binary-encounter-Bethe (BEB) theory on Hartree-Fock orbitals with an ωB97M-V threshold gives gaseous AlH3(PMe3) (name: trihydrido(trimethylphosphine)aluminium) (remark: not checked against measurements) a Maxwell-averaged electron ionisation rate coefficient ⟨σv⟩ at Te = 2 eV of 5e-16 m³/s, a Maxwell-averaged electron ionisation rate coefficient ⟨σv⟩ at Te = 3 eV of 3.9e-15 m³/s and a Maxwell-averaged electron ionisation rate coefficient ⟨σv⟩ at Te = 5 eV of 2.4e-14 m³/s. binary-encounter-Bethe (BEB) theory on G0W0 levels//ωB97X-D3(BJ) gives gaseous SeMeBr (name: bromo(methyl)selenium) (remark: not checked against measurements) a Maxwell-averaged electron ionisation rate coefficient ⟨σv⟩ at Te = 2 eV of 5.7e-16 m³/s, a Maxwell-averaged electron ionisation rate coefficient ⟨σv⟩ at Te = 3 eV of 3.9e-15 m³/s, a Maxwell-averaged electron ionisation rate coefficient ⟨σv⟩ at Te = 5 eV of 2.2e-14 m³/s and a Maxwell-averaged electron ionisation rate coefficient ⟨σv⟩ at Te = 10 eV of 1e-13 m³/s. binary-encounter-Bethe (BEB) theory on G0W0 levels//ωB97X-D3(BJ) gives gaseous SiF2(OH)2 (name: difluorodihydroxysilane) (remark: not checked against measurements) a Maxwell-averaged electron ionisation rate coefficient ⟨σv⟩ at Te = 2 eV of 3.1e-17 m³/s, a Maxwell-averaged electron ionisation rate coefficient ⟨σv⟩ at Te = 3 eV of 4.6e-16 m³/s, a Maxwell-averaged electron ionisation rate coefficient ⟨σv⟩ at Te = 5 eV of 4.9e-15 m³/s and a Maxwell-averaged electron ionisation rate coefficient ⟨σv⟩ at Te = 10 eV of 3.7e-14 m³/s. binary-encounter-Bethe (BEB) theory on G0W0 levels//ωB97X-D3(BJ) predicts that gaseous Cu(Me-amd)2 (name: bis(N,N'-dimethylacetamidinato)copper) (remark: not checked against measurements) has a Maxwell-averaged electron ionisation rate coefficient ⟨σv⟩ at Te = 2 eV of 1.6e-15 m³/s, a Maxwell-averaged electron ionisation rate coefficient ⟨σv⟩ at Te = 3 eV of 9.6e-15 m³/s, a Maxwell-averaged electron ionisation rate coefficient ⟨σv⟩ at Te = 5 eV of 5.2e-14 m³/s and a Maxwell-averaged electron ionisation rate coefficient ⟨σv⟩ at Te = 10 eV of 2.5e-13 m³/s. binary-encounter-Bethe (BEB) theory on Hartree-Fock orbitals with an ωB97M-V threshold gives gaseous SeH(NMe2) (name: (dimethylamido)hydridoselenium) (remark: not checked against measurements) a Maxwell-averaged electron ionisation rate coefficient ⟨σv⟩ at Te = 2 eV of 5.1e-16 m³/s. binary-encounter-Bethe (BEB) theory on G0W0 levels//ωB97X-D3(BJ) gives gaseous SiH2(NCO) (name: dihydrido(isocyanato)silicon) (remark: not checked against measurements) a Maxwell-averaged electron ionisation rate coefficient ⟨σv⟩ at Te = 2 eV of 2.3e-16 m³/s, a Maxwell-averaged electron ionisation rate coefficient ⟨σv⟩ at Te = 3 eV of 1.8e-15 m³/s, a Maxwell-averaged electron ionisation rate coefficient ⟨σv⟩ at Te = 5 eV of 1.1e-14 m³/s and a Maxwell-averaged electron ionisation rate coefficient ⟨σv⟩ at Te = 10 eV of 5.8e-14 m³/s. binary-encounter-Bethe (BEB) theory on G0W0 levels//ωB97X-D3(BJ) gives gaseous SiH2FCl (name: chlorofluorosilane) (remark: not checked against measurements) a Maxwell-averaged electron ionisation rate coefficient ⟨σv⟩ at Te = 2 eV of 7.7e-17 m³/s, a Maxwell-averaged electron ionisation rate coefficient ⟨σv⟩ at Te = 3 eV of 9e-16 m³/s, a Maxwell-averaged electron ionisation rate coefficient ⟨σv⟩ at Te = 5 eV of 7.6e-15 m³/s and a Maxwell-averaged electron ionisation rate coefficient ⟨σv⟩ at Te = 10 eV of 4.7e-14 m³/s. binary-encounter-Bethe (BEB) theory on G0W0 levels//ωB97X-D3(BJ) predicts that gaseous HfF2(NH3) (name: amminedifluorohafnium) (remark: not checked against measurements; the spin-orbit correction may lower a closed shell slightly too much) has a Maxwell-averaged electron ionisation rate coefficient ⟨σv⟩ at Te = 2 eV of 2.3e-15 m³/s, a Maxwell-averaged electron ionisation rate coefficient ⟨σv⟩ at Te = 3 eV of 8.6e-15 m³/s, a Maxwell-averaged electron ionisation rate coefficient ⟨σv⟩ at Te = 5 eV of 3e-14 m³/s and a Maxwell-averaged electron ionisation rate coefficient ⟨σv⟩ at Te = 10 eV of 1e-13 m³/s. binary-encounter-Bethe (BEB) theory on G0W0 levels//ωB97X-D3(BJ) gives gaseous RuO2Cl2 (name: dichlorodioxoruthenium) (remark: not checked against measurements) a Maxwell-averaged electron ionisation rate coefficient ⟨σv⟩ at Te = 2 eV of 2e-16 m³/s, a Maxwell-averaged electron ionisation rate coefficient ⟨σv⟩ at Te = 3 eV of 2e-15 m³/s, a Maxwell-averaged electron ionisation rate coefficient ⟨σv⟩ at Te = 5 eV of 1.6e-14 m³/s and a Maxwell-averaged electron ionisation rate coefficient ⟨σv⟩ at Te = 10 eV of 8.9e-14 m³/s. binary-encounter-Bethe (BEB) theory on G0W0 levels//ωB97X-D3(BJ) gives gaseous W(OH)2 (name: dihydroxotungsten) (remark: not checked against measurements; a ground state's spin is unsure) a Maxwell-averaged electron ionisation rate coefficient ⟨σv⟩ at Te = 2 eV of 1.4e-15 m³/s, a Maxwell-averaged electron ionisation rate coefficient ⟨σv⟩ at Te = 3 eV of 6.7e-15 m³/s, a Maxwell-averaged electron ionisation rate coefficient ⟨σv⟩ at Te = 5 eV of 2.7e-14 m³/s and a Maxwell-averaged electron ionisation rate coefficient ⟨σv⟩ at Te = 10 eV of 1e-13 m³/s. binary-encounter-Bethe (BEB) theory on G0W0 levels//ωB97X-D3(BJ) predicts that gaseous SiOBr2 (name: dibromooxosilicon) (remark: not checked against measurements) has a Maxwell-averaged electron ionisation rate coefficient ⟨σv⟩ at Te = 2 eV of 2.1e-16 m³/s, a Maxwell-averaged electron ionisation rate coefficient ⟨σv⟩ at Te = 3 eV of 2.1e-15 m³/s, a Maxwell-averaged electron ionisation rate coefficient ⟨σv⟩ at Te = 5 eV of 1.6e-14 m³/s and a Maxwell-averaged electron ionisation rate coefficient ⟨σv⟩ at Te = 10 eV of 8.5e-14 m³/s. binary-encounter-Bethe (BEB) theory on G0W0 levels//ωB97X-D3(BJ) gives gaseous AlH2(NEtMe2) (name: (ethyldimethylamine)dihydridoaluminium) (remark: not checked against measurements) a Maxwell-averaged electron ionisation rate coefficient ⟨σv⟩ at Te = 2 eV of 1.7e-15 m³/s, a Maxwell-averaged electron ionisation rate coefficient ⟨σv⟩ at Te = 3 eV of 7.9e-15 m³/s, a Maxwell-averaged electron ionisation rate coefficient ⟨σv⟩ at Te = 5 eV of 3.6e-14 m³/s and a Maxwell-averaged electron ionisation rate coefficient ⟨σv⟩ at Te = 10 eV of 1.5e-13 m³/s. binary-encounter-Bethe (BEB) theory on G0W0 levels//ωB97X-D3(BJ) gives gaseous Cu(acac) (name: (acetylacetonato)copper) (remark: not checked against measurements) a Maxwell-averaged electron ionisation rate coefficient ⟨σv⟩ at Te = 2 eV of 6e-16 m³/s, a Maxwell-averaged electron ionisation rate coefficient ⟨σv⟩ at Te = 3 eV of 4.2e-15 m³/s, a Maxwell-averaged electron ionisation rate coefficient ⟨σv⟩ at Te = 5 eV of 2.5e-14 m³/s and a Maxwell-averaged electron ionisation rate coefficient ⟨σv⟩ at Te = 10 eV of 1.3e-13 m³/s. binary-encounter-Bethe (BEB) theory on G0W0 levels//ωB97X-D3(BJ) predicts that gaseous BiS (name: bismuth monosulfide) (remark: not checked against measurements) has a Maxwell-averaged electron ionisation rate coefficient ⟨σv⟩ at Te = 2 eV of 1e-15 m³/s, a Maxwell-averaged electron ionisation rate coefficient ⟨σv⟩ at Te = 3 eV of 5.7e-15 m³/s, a Maxwell-averaged electron ionisation rate coefficient ⟨σv⟩ at Te = 5 eV of 2.6e-14 m³/s and a Maxwell-averaged electron ionisation rate coefficient ⟨σv⟩ at Te = 10 eV of 1e-13 m³/s. binary-encounter-Bethe (BEB) theory on G0W0 levels//ωB97X-D3(BJ) predicts that gaseous SiH3(SiMe3) (name: (trimethylsilyl)silane) (remark: not checked against measurements) has a Maxwell-averaged electron ionisation rate coefficient ⟨σv⟩ at Te = 2 eV of 4.2e-16 m³/s, a Maxwell-averaged electron ionisation rate coefficient ⟨σv⟩ at Te = 3 eV of 3.7e-15 m³/s, a Maxwell-averaged electron ionisation rate coefficient ⟨σv⟩ at Te = 5 eV of 2.5e-14 m³/s and a Maxwell-averaged electron ionisation rate coefficient ⟨σv⟩ at Te = 10 eV of 1.3e-13 m³/s. binary-encounter-Bethe (BEB) theory on G0W0 levels//ωB97X-D3(BJ) gives gaseous Ge(SH) (name: (sulfanyl)germanium) (remark: not checked against measurements) a Maxwell-averaged electron ionisation rate coefficient ⟨σv⟩ at Te = 2 eV of 8.1e-16 m³/s, a Maxwell-averaged electron ionisation rate coefficient ⟨σv⟩ at Te = 3 eV of 4.5e-15 m³/s, a Maxwell-averaged electron ionisation rate coefficient ⟨σv⟩ at Te = 5 eV of 2.1e-14 m³/s and a Maxwell-averaged electron ionisation rate coefficient ⟨σv⟩ at Te = 10 eV of 8.4e-14 m³/s. binary-encounter-Bethe (BEB) theory on G0W0 levels//ωB97X-D3(BJ) predicts that gaseous MoO2Br (name: bromodioxomolybdenum) (remark: not checked against measurements) has a Maxwell-averaged electron ionisation rate coefficient ⟨σv⟩ at Te = 2 eV of 2.2e-16 m³/s, a Maxwell-averaged electron ionisation rate coefficient ⟨σv⟩ at Te = 3 eV of 2.1e-15 m³/s, a Maxwell-averaged electron ionisation rate coefficient ⟨σv⟩ at Te = 5 eV of 1.4e-14 m³/s and a Maxwell-averaged electron ionisation rate coefficient ⟨σv⟩ at Te = 10 eV of 7.7e-14 m³/s. binary-encounter-Bethe (BEB) theory on Hartree-Fock orbitals with an ωB97M-V threshold gives gaseous SbH(tBu)2 (name: bis(tert-butyl)hydridoantimony) (remark: not checked against measurements) a Maxwell-averaged electron ionisation rate coefficient ⟨σv⟩ at Te = 2 eV of 9.7e-16 m³/s, a Maxwell-averaged electron ionisation rate coefficient ⟨σv⟩ at Te = 3 eV of 6.4e-15 m³/s, a Maxwell-averaged electron ionisation rate coefficient ⟨σv⟩ at Te = 5 eV of 3.8e-14 m³/s and a Maxwell-averaged electron ionisation rate coefficient ⟨σv⟩ at Te = 10 eV of 1.9e-13 m³/s. binary-encounter-Bethe (BEB) theory on G0W0 levels//ωB97X-D3(BJ) gives gaseous AsO2Cl (name: chlorodioxoarsenic) (remark: not checked against measurements) a Maxwell-averaged electron ionisation rate coefficient ⟨σv⟩ at Te = 2 eV of 8.5e-17 m³/s, a Maxwell-averaged electron ionisation rate coefficient ⟨σv⟩ at Te = 3 eV of 1e-15 m³/s, a Maxwell-averaged electron ionisation rate coefficient ⟨σv⟩ at Te = 5 eV of 8.6e-15 m³/s and a Maxwell-averaged electron ionisation rate coefficient ⟨σv⟩ at Te = 10 eV of 5.3e-14 m³/s. binary-encounter-Bethe (BEB) theory on G0W0 levels//ωB97X-D3(BJ) predicts that gaseous SbEtCl2 (name: dichloro(ethyl)antimony) (remark: not checked against measurements) has a Maxwell-averaged electron ionisation rate coefficient ⟨σv⟩ at Te = 2 eV of 4.4e-16 m³/s, a Maxwell-averaged electron ionisation rate coefficient ⟨σv⟩ at Te = 3 eV of 3.8e-15 m³/s, a Maxwell-averaged electron ionisation rate coefficient ⟨σv⟩ at Te = 5 eV of 2.5e-14 m³/s and a Maxwell-averaged electron ionisation rate coefficient ⟨σv⟩ at Te = 10 eV of 1.3e-13 m³/s. binary-encounter-Bethe (BEB) theory on Hartree-Fock orbitals with an ωB97M-V threshold gives gaseous WMe (name: methyltungsten) (remark: not checked against measurements) a Maxwell-averaged electron ionisation rate coefficient ⟨σv⟩ at Te = 2 eV of 1.1e-15 m³/s and a Maxwell-averaged electron ionisation rate coefficient ⟨σv⟩ at Te = 3 eV of 5.8e-15 m³/s. binary-encounter-Bethe (BEB) theory on G0W0 levels//ωB97X-D3(BJ) gives gaseous MgH(NEtMe) (name: (ethylmethylamido)hydridomagnesium) (remark: not checked against measurements) a Maxwell-averaged electron ionisation rate coefficient ⟨σv⟩ at Te = 2 eV of 7.6e-16 m³/s, a Maxwell-averaged electron ionisation rate coefficient ⟨σv⟩ at Te = 3 eV of 4.7e-15 m³/s, a Maxwell-averaged electron ionisation rate coefficient ⟨σv⟩ at Te = 5 eV of 2.6e-14 m³/s and a Maxwell-averaged electron ionisation rate coefficient ⟨σv⟩ at Te = 10 eV of 1.2e-13 m³/s. binary-encounter-Bethe (BEB) theory on G0W0 levels//ωB97X-D3(BJ) gives gaseous WEtCl5 (name: pentachloro(ethyl)tungsten) (remark: not checked against measurements) a Maxwell-averaged electron ionisation rate coefficient ⟨σv⟩ at Te = 2 eV of 5.9e-16 m³/s, a Maxwell-averaged electron ionisation rate coefficient ⟨σv⟩ at Te = 3 eV of 5.5e-15 m³/s, a Maxwell-averaged electron ionisation rate coefficient ⟨σv⟩ at Te = 5 eV of 3.9e-14 m³/s and a Maxwell-averaged electron ionisation rate coefficient ⟨σv⟩ at Te = 10 eV of 2e-13 m³/s. binary-encounter-Bethe (BEB) theory on G0W0 levels//ωB97X-D3(BJ) gives gaseous ZrCl3(OtBu) (name: (tert-butoxo)trichlorozirconium) (remark: not checked against measurements) a Maxwell-averaged electron ionisation rate coefficient ⟨σv⟩ at Te = 2 eV of 4.1e-16 m³/s, a Maxwell-averaged electron ionisation rate coefficient ⟨σv⟩ at Te = 3 eV of 4.3e-15 m³/s, a Maxwell-averaged electron ionisation rate coefficient ⟨σv⟩ at Te = 5 eV of 3.2e-14 m³/s and a Maxwell-averaged electron ionisation rate coefficient ⟨σv⟩ at Te = 10 eV of 1.8e-13 m³/s. binary-encounter-Bethe (BEB) theory on G0W0 levels//ωB97X-D3(BJ) gives gaseous WF5(NiPr2) (name: (diisopropylamido)pentafluorotungsten) (remark: not checked against measurements) a Maxwell-averaged electron ionisation rate coefficient ⟨σv⟩ at Te = 2 eV of 2.4e-16 m³/s, a Maxwell-averaged electron ionisation rate coefficient ⟨σv⟩ at Te = 3 eV of 2.7e-15 m³/s, a Maxwell-averaged electron ionisation rate coefficient ⟨σv⟩ at Te = 5 eV of 2.4e-14 m³/s and a Maxwell-averaged electron ionisation rate coefficient ⟨σv⟩ at Te = 10 eV of 1.5e-13 m³/s. binary-encounter-Bethe (BEB) theory on G0W0 levels//ωB97X-D3(BJ) predicts that gaseous SnMe3(SiH3) (name: trimethyl(silyl)tin) (remark: not checked against measurements) has a Maxwell-averaged electron ionisation rate coefficient ⟨σv⟩ at Te = 2 eV of 5.8e-16 m³/s, a Maxwell-averaged electron ionisation rate coefficient ⟨σv⟩ at Te = 3 eV of 4.7e-15 m³/s, a Maxwell-averaged electron ionisation rate coefficient ⟨σv⟩ at Te = 5 eV of 3e-14 m³/s and a Maxwell-averaged electron ionisation rate coefficient ⟨σv⟩ at Te = 10 eV of 1.5e-13 m³/s. binary-encounter-Bethe (BEB) theory on Hartree-Fock orbitals with an ωB97M-V threshold predicts that gaseous Zr(tBu)(OMe)3 (name: (tert-butyl)trimethoxozirconium) (remark: not checked against measurements) has a Maxwell-averaged electron ionisation rate coefficient ⟨σv⟩ at Te = 2 eV of 7.9e-16 m³/s, a Maxwell-averaged electron ionisation rate coefficient ⟨σv⟩ at Te = 3 eV of 5.4e-15 m³/s, a Maxwell-averaged electron ionisation rate coefficient ⟨σv⟩ at Te = 5 eV of 3.4e-14 m³/s and a Maxwell-averaged electron ionisation rate coefficient ⟨σv⟩ at Te = 10 eV of 1.8e-13 m³/s. binary-encounter-Bethe (BEB) theory on G0W0 levels//ωB97X-D3(BJ) predicts that gaseous NiH(iPr-amd) (name: (N,N'-diisopropylacetamidinato)hydridonickel) (remark: not checked against measurements) has a Maxwell-averaged electron ionisation rate coefficient ⟨σv⟩ at Te = 2 eV of 8.2e-16 m³/s, a Maxwell-averaged electron ionisation rate coefficient ⟨σv⟩ at Te = 3 eV of 5.9e-15 m³/s, a Maxwell-averaged electron ionisation rate coefficient ⟨σv⟩ at Te = 5 eV of 3.7e-14 m³/s and a Maxwell-averaged electron ionisation rate coefficient ⟨σv⟩ at Te = 10 eV of 1.9e-13 m³/s. binary-encounter-Bethe (BEB) theory on Hartree-Fock orbitals with an ωB97M-V threshold gives gaseous Ni(OH)(dmamp) (name: (1-dimethylamino-2-methyl-2-propoxo)(hydroxo)nickel) (remark: not checked against measurements; its ionization threshold is unsure) a Maxwell-averaged electron ionisation rate coefficient ⟨σv⟩ at Te = 2 eV of 3.1e-16 m³/s, a Maxwell-averaged electron ionisation rate coefficient ⟨σv⟩ at Te = 3 eV of 2.9e-15 m³/s, a Maxwell-averaged electron ionisation rate coefficient ⟨σv⟩ at Te = 5 eV of 2.2e-14 m³/s and a Maxwell-averaged electron ionisation rate coefficient ⟨σv⟩ at Te = 10 eV of 1.3e-13 m³/s. binary-encounter-Bethe (BEB) theory on Hartree-Fock orbitals with an ωB97M-V threshold predicts that gaseous LaCl2(OEt) (name: dichloro(ethoxo)lanthanum) (remark: not checked against measurements) has a Maxwell-averaged electron ionisation rate coefficient ⟨σv⟩ at Te = 2 eV of 3.6e-16 m³/s, a Maxwell-averaged electron ionisation rate coefficient ⟨σv⟩ at Te = 3 eV of 3.3e-15 m³/s, a Maxwell-averaged electron ionisation rate coefficient ⟨σv⟩ at Te = 5 eV of 2.3e-14 m³/s and a Maxwell-averaged electron ionisation rate coefficient ⟨σv⟩ at Te = 10 eV of 1.2e-13 m³/s. binary-encounter-Bethe (BEB) theory on G0W0 levels//ωB97X-D3(BJ) gives gaseous Zr(NMe2)3(O2CH) (name: tris(dimethylamido)(formato)zirconium) (remark: not checked against measurements) a Maxwell-averaged electron ionisation rate coefficient ⟨σv⟩ at Te = 2 eV of 1.3e-15 m³/s, a Maxwell-averaged electron ionisation rate coefficient ⟨σv⟩ at Te = 3 eV of 8.8e-15 m³/s, a Maxwell-averaged electron ionisation rate coefficient ⟨σv⟩ at Te = 5 eV of 5.2e-14 m³/s and a Maxwell-averaged electron ionisation rate coefficient ⟨σv⟩ at Te = 10 eV of 2.5e-13 m³/s. binary-encounter-Bethe (BEB) theory on G0W0 levels//ωB97X-D3(BJ) predicts that gaseous SiF(NMe2)3 (name: tris(dimethylamino)fluorosilane) (remark: not checked against measurements) has a Maxwell-averaged electron ionisation rate coefficient ⟨σv⟩ at Te = 2 eV of 8.3e-16 m³/s, a Maxwell-averaged electron ionisation rate coefficient ⟨σv⟩ at Te = 3 eV of 6e-15 m³/s, a Maxwell-averaged electron ionisation rate coefficient ⟨σv⟩ at Te = 5 eV of 3.7e-14 m³/s and a Maxwell-averaged electron ionisation rate coefficient ⟨σv⟩ at Te = 10 eV of 2e-13 m³/s.